First-principles data

We ran DFT (PBE) on CSiO4 (space group P321, no. 150) and found that its ΔEf is -1.6 eV/atom. We ran PET-OMat-S+D3(BJ) (machine-learned potential) on HgMg5Cd6S6Te6 (space group P31m, no. 157) and found that its vt (polycrystal) is 1.630 km s⁻¹ and its ΘD (elastic) is 178.4 K. We ran PBE+D2 on MoV3O6 (space group R3, no. 146) and found that its net magnetization is 0.3 μB per atom. We ran PET-MAD-S 1.6 (machine-learned potential) on a Sb substitutional on Si (SbSi) in ordered Ge0.875Si0.125 (space group Amm2, no. 38) (1 in 4) and found that its ΔE_sub is 0.7 eV. We ran MACE-MPA-0 (machine-learned potential) on a (101)-oriented surface of Fe2CaP2 (space group I4/mmm, no. 139) (7.1 Å film) and found that its surface energy γ is 1.6 J/m2. When a two-dimensional structure of gallium(II) sulfide (GaS) (space group P63mc, no. 186) (3 layers) is calculated with PBE+D3(BJ), the ⟨dNN⟩ is 2.342 Å and the mean interlayer d-spacing is 7.692 Å. When a (010)-oriented surface of NbTiSi2 (space group Immm, no. 71) (6.7 Å film) is calculated with rev-vdW-DF2, the D(E) averaged from about 0.2 eV below to about 0.2 eV above EF is 0.768 states/eV per atom. We ran DFT-LDA on a neutral P vacancy (VP) (next to 2 Al and 2 In) in AlIn2P2Sb (space group Imm2, no. 44) (30-atom cell, from the pure elements) and found that its energy of formation is 3.0 eV. We ran SCAN on a two-dimensional structure of gold(I) bromide (AuBr) (space group P42/ncm, no. 138) (2 layers) and found that its hole eff. mass (directional harmonic avg.) is 0.378 m₀. When a (001)-oriented surface of alpha-zirconium monosilicide (5.3 Å film) is calculated with LDA (VWN), the D(E) averaged from about 0.2 eV below to about 0.2 eV above EF is 1.051 states/eV per atom. When ordered In0.5Ga0.5S0.5Te0.5 (space group Pmn21, no. 31) is calculated with DFT-LDA (remark: doubtful: it includes the strain energy of another functional's geometry), the ΔEf is -0.4 eV/atom. When a (010)-oriented surface of SnSi2Ge3 (space group Cm, no. 8) (6.1 Å film, hydrogen-capped) is calculated with DFT (PBE) (remark: doubtful: it includes the strain energy of another functional's geometry), the surface energy γ relative to the bulk crystal and gas-phase H2 is 0.250 J/m2.